Computed values

* As2BaO8Se in C2/m: r2SCAN meta-GGA bulk modulus K 57 GPa
* HfO8Ti2W in Cmmm: DFT (PBEsol) bulk modulus K 235 GPa